First-principles data

compound & symmetry & case & theory & remark & result \\
\hline
hydroxylated monoclinic HfO2(-111), with 2.3 terminal OH and 2.3 bridging OH per nm² & - & band of the antisymmetric C-H stretch of CH3 bonded to C (2 modes per cell) at the reacting site after the step O-H* + Ru(EtCp)(dmpd) → O-Ru(EtCp)* + Hdmpd (dmpd = 2,4-dimethylpentadienyl), 1.3 nm² cell & rev-vdW-DF2 & not checked against measurements; the product may have lower forms & infrared intensity I$_{⊥}$ (per cell, field perpendicular to the surface plane) 1.7 km/mol \\
non-crystalline Ga-Zn oxide of metal composition Ga:Zn = 2:1 & - & Zn atom (bonded to 3 O; 3.89 Å from the defect) at an O vacancy holding two H (charge +2; as one H on metal and a hydroxyl; the missing O was bonded to 2 Ga and 1 Zn; nearest metals Ga at 1.8 Å, Ga at 1.9 Å, Zn at 3.2 Å, Ga at 3.4 Å and Ga at 3.5 Å) & r2SCAN & not checked against measurements; a learned potential made the glass; without the cell's charged background, about 0.2 eV higher per unit of positive charge; with the core hole its sign may differ & Zn 1s binding energy shift in the initial-state approximation, relative to the Zn mean in the pristine film 0.45 eV; initial-state Zn 1s core-level binding energy shift relative to the same atom in the defect-free structure 0.11 eV \\
monoclinic HfO2(001) on amorphous SiO2 & - & Hf atom (bonded to 6 O at 2.04 to 2.31 Å; 2.0 Å from the defect's centre; 3.9 Å into the monoclinic HfO2 from the interface) at an O vacancy (charge -2; 2.5 Å into the monoclinic HfO2 from the interface) in a stack & HSE06 ΔSCF & atoms' shifts narrowly missed their lab check; one small model of the interface; the frozen core made Hf's shifts 21% too large in test molecules & Hf 4f core-level shift relative to the same atom in the defect-free structure -2.38 eV \\
first transition state in the aqueous cleavage of the Ge-F bond of Ge(OH)3-F by HF & - & 3 further explicit waters, etchant at 1 mol/L, associative path; at this point: Ge-F forms and H transfer & B3LYP-D4/C-PCM & - & Ge(central)–F(leaving) bond length 1.781 angstrom; abs(ν$_{imag}$) 139 cm^-1; length of the forming Ge–F bond 2.409 angstrom; angle of the bond being formed to the leaving-group bond 172 degrees \\
cubic GaP & - & Si-vacancy pair (Si$_\text{Ga}$–V$_\text{Ga}$), charge -1, spin 1/2, about C1 symmetry, nucleus: P with 4 Ga at 2.36 to 2.38 Å, 3.84 Å from the atom with the most spin, the higher in isotropic coupling's size of 2 such & HSE06 & - & net spin within the atom's Voronoi cell 0.038 electrons; net s-electron spin within the atom's projector augmented-wave sphere 0.002 electrons; spin-up minus spin-down p occupation in the atom's PAW sphere 0.023 electrons \\
anatase TiO$_{2}$ co-doped with 1 In substituting for Ti and 1 interstitial H per 16 formula units & - & most stable of the arrangements considered, mechanically free, symmetry Pm & HSE06 on r2SCAN+rVV10 geometries & not checked against measurements & calculated electronic band gap 3.7 eV \\
quartz (SiO$_{2}$) & P3$_{2}$21, trigonal & Ga-P pair (Ga$_\text{Si}$–P$_\text{Si}$), charge +1, spin 1/2, about C1 symmetry, nucleus: O with 1 Si at 1.69 Å and 1 Ga at 1.92 Å, with the most spin & r2SCAN on HSE06 geometries & HSE06, which gave the structure, may spread the hole too far & ¹⁷O nuclear quadrupole coupling e²Qq/h -9.85 MHz; net spin within the atom's Voronoi cell 0.665 electrons \\
4H-SiC & P6$_{3}$mc, hexagonal & C-C pair (C$_\text{Si}$–C$_\text{i}$), 4H polytype, charge -1, spin 1/2, on the quasi-cubic site of Si, about Cs symmetry, nucleus: Si with 4 C at 1.88 Å, 2.72 Å from the atom with the most spin, mean of 2 alike & HSE06 & the isotropic part lacks core polarization & ²⁹Si Fermi contact term -64.7 MHz; ²⁹Si anisotropic hyperfine parameter b (with A∥ = a + 2b) -3.61 MHz \\
non-crystalline In-Zn oxide of metal composition In:Zn = 1:2 & - & O atom (bonded to 4 In; 2.78 Å from the defect) at an O vacancy (charge 0; the missing O was bonded to 2 In and 2 Zn; nearest metals In at 1.5 Å, Zn at 1.9 Å, Zn at 2.4 Å, In at 2.5 Å and Zn at 2.9 Å) & r2SCAN & not checked against measurements; a learned potential made the glass; includes a lasting rearrangement of the glass; with the core hole its sign may differ & O 1s binding energy shift in the initial-state approximation, relative to the O mean in the pristine film 0.10 eV; initial-state O 1s core-level binding energy shift relative to the same atom in the defect-free structure 0.20 eV \\
a-InGaZnO (In:Ga:Zn = 2:1:2) & - & O atom (bonded to 2 In, 1 Ga and 1 Zn at 1.88 to 2.41 Å), melt-quench model no. 7, without defects & LAK on r2SCAN geometries & such values missed their lab check; a learned potential made the glass & nuclear quadrupole coupling constant C_Q of ¹⁷O 2.70 MHz \\
beta-Ga2O3 & C2/m & Li on Ga's site next to S on O's site, charge -1, spin 1/2, on the Ga site with 4 O at a mean 1.84 Å and the O site with 3 Ga at a mean 1.91 Å, about Cs symmetry, nucleus: O with 3 Ga at 1.83 to 1.95 Å, 2.96 Å from the atom with the most spin, mean of 2 alike & r2SCAN on HSE06 geometries & this charge is never the stable one & ¹⁷O nuclear quadrupole coupling e²Qq/h 5.46 MHz; net spin within the atom's Voronoi cell 0.027 electrons \\
wurtzite AlN & - & Hf-vacancy pair (Hf$_\text{Al}$–V$_\text{N}$), total magnetization (μB): 1 for q = -1, 0 for q = -2 & HISS & such barriers missed their lab check, and real ones can be far lower & classical barrier to electron trapping by the defect in charge state -1, from configuration-coordinate curves 0.10 eV; nonradiative electron capture barrier in the Marcus approximation, charge state -1 before capture 0.09 eV \\
[GeCl(H$_{2}$O)$_{2}$]⁺ + Cl⁻ ⇌ [GeCl$_{2}$(H$_{2}$O)] + H$_{2}$O in water & - & - & ωB97M-V/SMD//B3LYP-D4 with 12 explicit outer waters plus a DLPNO-CCSD(T) correction found without them & the same calculation in ωB97M-V/SMD missed its lab check; the method's mean absolute error on like measurements is 2.3 log units & lg K for complex formation at 25 °C 0.4 \\
CH$_{3}$CHCHN(CH$_{3}$)CH$_{3}$ on the θ-CuAl$_{2}$(101) surface terminated by Al and Cu & - & - & detailed balance with unit sticking on optB88-vdW//rev-vdW-DF2 & the same calculation in rev-vdW-DF2 missed its lab check on binding energies & log10 of the thermal desorption rate constant k$_{des}$ in s⁻¹ at 200 °C 7.5; log10 of the thermal desorption rate constant k$_{des}$ in s⁻¹ at 300 °C 9.2; log10 of the thermal desorption rate constant k$_{des}$ in s⁻¹ at 400 °C 10.4 \\
Al3Sc & Pm-3m & L12 structure, in shear on (110) along [001], other stresses relaxed & r2SCAN & past the first instability in r2SCAN & minimum phonon frequency over q-points commensurate with a small supercell at a shear strain of 24.5% (excluding acoustic modes at Γ, imaginary given as negative) -1.92 THz; minimum phonon frequency over q-points commensurate with a small supercell at a shear strain of 28% (excluding acoustic modes at Γ, imaginary given as negative) -3.09 THz; minimum phonon frequency over q-points commensurate with a small supercell at a shear strain of 31.5% (excluding acoustic modes at Γ, imaginary given as negative) -3.80 THz \\
NH-terminated TiN(111) (1 ML of NH on the sites of the next N layer) & - & Si atom (in SiH2; bonded to 2 H, and to 2 N of the surface) of reacted SiH2I2 (split into SiH2 (on N) and 2 × I (with no bond to the surface)), surface coverage 1.08 nm⁻² & RPBE ΔSCF on r2SCAN+rVV10 geometries & its lab check passed, but had no case like this; an idealized termination; other products may be lower & Si 2p3/2 core-level binding energy relative to E$_{F}$ (calibrated against one experimental peak) 100.81 eV \\
clean Mo(100) surface after addition of 20.2 Cl/nm² & - & recoil ejection of Cl from the surface, 5.484 eV primary knock-on atom Cl, 2.27 Å deeper than the outermost atom, 1 Cl–Mo bond to the slab, directed along the normal toward vacuum, 0.79 nm² cell, 0 K, one simulation & r2SCAN molecular dynamics & - & maximum restoring force F$_{max}$ on Cl 1.43 eV/Å; Cl height change z − z$_{0}$ at the peak restoring force 0.61 angstrom; ejection angle from the surface normal as the Cl clears the surface 29 degrees; lateral KE of the ejected Cl as it comes clear 0.31 eV; kinetic energy of the substrate when Cl clears the surface 0.47 eV; maximum displacement magnitude among slab atoms when the Cl recoil has just cleared the surface 0.71 angstrom \\
AlAs (F-43m) with O on 3.12% of the As sites (6.8×10²⁰ cm⁻³) & - & periodic array of neutral dopants, at the undoped r2SCAN lattice, site symmetry 3m, no spin-orbit coupling & TASK on r2SCAN geometries & not checked against measurements & calculated mean in-gap impurity-band position ⟨E$_{IB}$⟩ − E$_{VBM}$ (majority spin) 1.15 eV; calculated offset from the valence band maximum to the bottom of the majority-spin in-gap dopant band 0.98 eV; calculated upper edge of the majority-spin impurity band in the gap, measured from the valence band maximum 1.19 eV; fractional occupancy f of the majority-spin impurity band within the gap 100 %; O character of the majority-spin in-gap impurity band 12 %; weight on the first coordination shell of O of the majority-spin impurity band (IB) within the bandgap 36 % \\
Pmc2₁ MgZnO$_{2}$ with an Ce-for-Zn substitution level of 3.12% (6.6×10²⁰ cm⁻³) & - & long-range-ordered alloy, regularly spaced neutral dopants, constrained to the pristine r2SCAN cell, no SO coupling & LAK on r2SCAN geometries & not checked against measurements & E$_{F}$ relative to the CB edge (undoped host, equal number of excess electrons, jellium countercharge) 0.741 eV \\
Ru & P6$_{3}$/mmc, hexagonal & adsorbed atomic Si on the (0001) surface, one Si atom for each 8.1 Å of step, square-microfaceted close-packed A step, on a non-reconstructed (01$\bar{1}$9) vicinal face whose terraces average 10.5 Å across and are bounded alternately by A and B steps & r2SCAN+rVV10 on rescaled PBEsol geometries & this method missed its lab check & step binding energy (most stable step site vs. most stable terrace site, positive if the step is favored) 1.17 eV; change in step energy per unit length on moving Si from the terrace to the step -144 meV/Å; base-10 logarithm of the occupation of the most favourable step site relative to the most favourable terrace site (dilute Boltzmann approximation, 25 °C) 19.7; base-10 logarithm of the occupation of the most favourable step site relative to the most favourable terrace site (dilute Boltzmann approximation, 200 °C) 12.4; base-10 logarithm of the occupation of the most favourable step site relative to the most favourable terrace site (dilute Boltzmann approximation, 400 °C) 8.7 \\
RuAl & Pm$\bar{3}$m, cubic & vacancy-mediated migration of Sb, on the Al sublattice, in a pair with one Al vacancy & RPBE on r2SCAN geometries & the same calculation in r2SCAN missed its lab check; a structure wasn't relaxed in its final electronic state; the vacancy wasn't relaxed in its final electronic state & E$_{a}$ for diffusion at constant c$_{v}$ 2.78 eV \\
Mo at the coherent Ir(111)/Ru(0001) interface & - & A = 0.77 nm² per solute, coincidence lattice of 1:1 surface meshes, azimuthal rotation 0°, Ru strained by 0.5% and 0.5% & r2SCAN & this method missed its lab check; an idealized interface, with no sites tried inside the Ru; the conductor would break within itself first & Rice-Wang change in work of separation per solute atom, solute on the Ru fracture surface (negative if embrittling) 2.13 eV; work of separation with solute minus that without, per area (solute on the Ru side of the fracture) 0.44 J m-2 \\
aniline adsorbed on GaN(10-10), with one NH2 on each top Ga and one H on each top N & - & 1.01 intact molecules per nm² & rev-vdW-DF2//r2SCAN+rVV10 & not checked against measurements & E$_{slab}$+ads − E$_{slab}$ − E$_{ads}$,free -0.62 eV \\
a free-standing (111) film of 6 cation layers cut from cubic (fluorite, Fm-3m) CeO2 & - & 1×2 cell, bare, doped with 2 Y for Ce and 1 O vacancy per 102 Å² cell, dopants in the second cation layer & r2SCAN+rVV10 & this method missed its lab check & E$_{seg}$(Y) relative to the slab's central layers (negative means segregation is preferred) -0.120 eV per Y \\